DFT results

We ran GGA-PBEsol on La<sub>4</sub>CoBi<sub>2</sub> in Cmmm and found that its formation enthalpy is -0.6 eV atom⁻¹.

When Ti<sub>2</sub>CoNi<sub>3</sub>Al<sub>10</sub> in Amm2 is calculated with LDA (remark: doubtful: it includes the strain energy of another functional's geometry), the formation enthalpy is -0.6 eV atom⁻¹.

We ran LDA on a two-dimensional structure of V<sub>2</sub>CAs<sub>2</sub> in R-3m (1 ML) (remark: doubtful: it includes the strain energy of another functional's geometry) and found that its formation enthalpy is -0.4 eV atom⁻¹.

We ran GGA-PBEsol on MgAgBi in F-43m and found that its formation enthalpy is -0.2 eV atom⁻¹.

We ran r²SCAN on Ta<sub>2</sub>MoIr<sub>3</sub> in Pmc2<sub>1</sub> and found that its formation enthalpy is -0.6 eV atom⁻¹.

We ran MACE-MPA-0 (machine-learned potential) on CaPb<sub>2</sub>SnTe<sub>3</sub>S in Pm and found that its formation enthalpy is -0.7 eV atom⁻¹.

We ran HSE06 on ordered Hf<sub>0.8</sub>Zr<sub>0.2</sub>Co in P4/mmm (remark: doubtful: it includes the strain energy of another functional's geometry) and found that its formation enthalpy is -0.5 eV atom⁻¹.

We ran r²SCAN on Nb3MoAl2C2 in P3m1 and found that its formation enthalpy is -0.5 eV atom⁻¹.

We ran GGA-PBEsol on NbV<sub>7</sub>B<sub>8</sub> in C2 and found that its formation enthalpy is -0.9 eV atom⁻¹.

We ran GGA-PBEsol on Y<sub>4</sub>CS<sub>3</sub> in I4/mmm and found that its formation enthalpy is -1.8 eV atom⁻¹.

When Nb<sub>2</sub>MoSe<sub>4</sub>Te<sub>2</sub> in P3m1 is calculated with rVV10, the formation enthalpy is -0.6 eV atom⁻¹.

When Sb<sub>5</sub>Se<sub>5</sub>S<sub>2</sub> in C2/m is calculated with LDA (remark: doubtful: it includes the strain energy of another functional's geometry), the formation enthalpy is -0.2 eV atom⁻¹.